{"compound": "tetragonal MgCuAu2", "space_group": "P4/mmm, no. 123", "method": "DFT-r2SCAN", "avg. Bader vol. (Mg) [Å^3]": 5.4, "avg. Bader vol. (Cu) [Å^3]": 11.8, "avg. Bader vol. (Au) [Å^3]": 23.2}
{"compound": "monoclinic Li3Er2YSe6", "space_group": "C2/m, no. 12", "method": "DFT-r2SCAN", "occupation n_5d per Er atom": 1.8, "occupation n_4d per Y atom": 1.8, "occupation n_4p per Se atom": 4.9, "centre of gravity of the occupied Se 4p states with respect to the top of the valence band [eV]": -1.90}
{"compound": "hexagonal Ti4AlSnC2", "space_group": "P-6m2, no. 187", "method": "DFT-r2SCAN", "unscreened intraband plasma energy [eV]": 3.80, "minimum unscreened plasma energy over polarizations [eV]": 2.67, "energy of the lowest plasmon mode [eV]": 16.40, "total solar absorptance of an opaque surface [%]": 48, "visible light transmittance of a 10 nm film [%]": 27, "spectral width of the indefinite-permittivity range [eV]": 0.00}
{"compound": "tetragonal LaRuRh2B", "space_group": "P4/mmm, no. 123", "system": "99Ru Mössbauer resonance", "method": "DFT-r2SCAN", "Ru isomer shift relative to Ru metal [mm/s]": -0.42, "electric quadrupole interaction parameter eQV_zz for ruthenium [mm/s]": -0.74, "ruthenium electric field gradient (V_zz) [×10²¹ V/m²]": -9.52, "asymmetry parameter of the electric field gradient at Ru": 0.00}
{"compound": "rhombohedral Sr4Zn3", "space_group": "R-3m, no. 166", "method": "DFT-r2SCAN", "lightness (L*)": 79, "redness (a*)": 0.00, "CIELAB b* (+ yellow, − blue)": 1, "chroma in the CIE L*a*b* colour space": 1}
{"compound": "monoclinic C10H14ClN5O4", "space_group": "P2_1/m, no. 11", "method": "r²SCAN+rVV10", "electron effective mass at 13° from [10−1] [m_0]": 6.2, "electron effective mass at 5° from [101] [m_0]": 11}
{"compound": "cubic ScMgNiRu", "space_group": "F-43m, no. 216", "method": "DFT-r2SCAN", "volume-specific absorption cross-section σ_abs/V of a small sphere in H₂O (400–700 nm) [μm²/μm³]": 20, "volume-specific absorption cross-section σ_abs/V of a small sphere in H₂O (700–1350 nm) [μm²/μm³]": 5.6}
{"compound": "Sr3Au8Ga3", "space_group": "C2/m", "method": "DFT-r2SCAN", "occupation n_5d per Au atom": 9.7, "centre of gravity of the occupied Au 5d states with respect to the Fermi energy [eV]": -4.71, "occupation n_4s per Ga atom": 1.5, "centre of gravity of the occupied Ga 4s states with respect to the Fermi energy [eV]": -6.48, "occupation n_4p per Ga atom": 2.6, "centre of gravity of the occupied Ga 4p states with respect to the Fermi energy [eV]": -3.29}
{"compound": "monoclinic CeNi2F8", "space_group": "C2/m, no. 12", "method": "r²SCAN+U", "separation of the two highest valence bands in the VBM spin channel [eV]": 0.28}
{"compound": "cubic Pt3Ga7", "space_group": "Im-3m, no. 229", "method": "DFT-r2SCAN", "remark": "metallic, and in good metals electrons carry most of the heat", "Pugh's ratio B/G": 2.32, "v_l [km s⁻¹]": 4.40, "S-wave velocity V_S [km s⁻¹]": 2.30, "v_m [km s⁻¹]": 2.57, "Θ_D [K]": 298, "theoretical minimum κ_L [W m-1 K-1]": 0.76}
{"compound": "rhombohedral ZrTi6Ge4", "space_group": "R-3m, no. 166", "method": "DFT-r2SCAN", "minimum Zr–Ge interatomic distance [angstrom]": 2.69, "minimum Ti–Ge interatomic distance [angstrom]": 2.70}
{"compound": "trigonal Si2Te3", "space_group": "P-31m, no. 162", "method": "r²SCAN+rVV10", "Pugh's ratio B/G": 2.19, "v_l [km s⁻¹]": 3.15, "S-wave velocity V_S [km s⁻¹]": 1.68, "v_m [km s⁻¹]": 1.87, "Θ_D [K]": 183, "theoretical minimum κ_L [W m-1 K-1]": 0.39}